{"compound": "amorphous SiO2 with 4.1 OH per nm²", "system": "bis(cyclopentadienyl)ruthenium adsorbed on a full inhibitor layer of bis(dimethylamino)dimethylsilane (bound by SiMe2(NMe2)2 + H* → SiC4H12N* + C2H7N; 2.1 per nm²), less one molecule per cell,, 1.45 nm² cell, gas at 10 Pa", "method": "transition-state theory on HSE06-D3(BJ)//r2SCAN+rVV10", "remark": "not checked against measurements; one patch of a glass that a learned potential made; the reference layer relaxed to a lower form; the slab has a lower form; with estimated vibrations", "log10 of the equilibrium fractional coverage by the intact molecule, ignoring reactions (250 °C)": -5.5}
{"compound": "clean (100) surface of TiN", "system": "MoCl5 adsorbed on a full inhibitor layer of trichloro(propyl)silane (bound by Si(nPr)Cl3 → SiC3H7Cl2* + Cl*; 1.7 per nm²), less one molecule per cell,, supercell area 1.78 nm², p_gas = 10 Pa", "method": "transition-state theory on r2SCAN+rVV10", "remark": "not checked against measurements; its electronic state is in doubt; with estimated vibrations", "log10 of the equilibrium fractional coverage by the intact molecule, ignoring reactions (400 °C)": 0.0}
{"compound": "bare W(110) surface", "system": "(cyclopentadienyl)tris(dimethylamido)hafnium adsorbed on a full inhibitor layer of trimethoxy(propyl)silane (bound by Si(nPr)(OMe)3 → SiC5H13O2* + CH2O* + ½ H2; 2.0 per nm²), supercell area 1.48 nm², p_gas = 10 Pa", "method": "transition-state theory on optB88-vdW//r2SCAN+rVV10", "remark": "not checked against measurements; with estimated vibrations", "log10 of the equilibrium fractional coverage by the intact molecule, ignoring reactions (250 °C)": -4.9}
{"compound": "a-Al2O3 with an OH site density of 7.2 sites/nm²", "system": "CF3COOH adsorbed, supercell area 1.11 nm², p_gas = 10 Pa", "method": "transition-state theory on optB88-vdW//r2SCAN+rVV10", "remark": "not checked against measurements; one patch of a glass that a learned potential made; the slab has a lower form", "log10 of the equilibrium fractional coverage by the intact molecule, ignoring reactions (250 °C)": -0.9}
{"compound": "hydroxylated m-ZrO2(-111) with 4.5 bridging OH/nm²", "system": "bis(ethylcyclopentadienyl)ruthenium adsorbed on a full inhibitor layer of butanal (bound by butanal + H* → C4H9O*; 3.0 per nm²), less one molecule per cell,, supercell area 1.33 nm², p_gas = 10 Pa", "method": "transition-state theory on rev-vdW-DF2//r2SCAN+rVV10", "remark": "not checked against measurements; with estimated vibrations", "log10 of the equilibrium fractional coverage by the intact molecule, ignoring reactions (250 °C)": -6.1}
{"compound": "a-HfO2 with an OH site density of 6.7 sites/nm²", "system": "tetrakis(tert-butoxo)hafnium adsorbed on a full inhibitor layer of ethanol (bound by EtOH + OH* → C2H5O* + H2O; 5.9 per nm²), supercell area 1.19 nm², p_gas = 10 Pa", "method": "transition-state theory on ωB97M-V//r2SCAN+rVV10", "remark": "not checked against measurements; crowded by its periodic images; one patch of a glass that a learned potential made; with estimated vibrations", "log10 of the equilibrium fractional coverage by the intact molecule, ignoring reactions (250 °C)": -6.9}
{"compound": "a-Ta2O5 with an OH site density of 4.7 sites/nm²", "system": "HfCl4 adsorbed on a full inhibitor layer of trimethoxy(propyl)silane (bound by Si(nPr)(OMe)3 + H* → SiC5H13O2* + CH4O; 1.6 per nm²), less one molecule per cell,, supercell area 1.27 nm², p_gas = 10 Pa", "method": "transition-state theory on rev-vdW-DF2//r2SCAN+rVV10", "remark": "not checked against measurements; one patch of a glass that a learned potential made; the slab has a lower form; with estimated vibrations", "log10 of the equilibrium fractional coverage by the intact molecule, ignoring reactions (250 °C)": -0.3}
{"compound": "bare Mo(110)", "system": "bis(acetylacetonato)dioxomolybdenum adsorbed on a full inhibitor layer of acetylacetone (enol) (bound by Hacac → C5H7O2* + ½ H2; 3.3 per nm²), 1.54 nm² cell, gas at 10 Pa", "method": "transition-state theory on rev-vdW-DF2//r2SCAN+rVV10", "remark": "not checked against measurements; with estimated vibrations", "log10 of the equilibrium fractional coverage by the intact molecule, ignoring reactions (250 °C)": -8.1}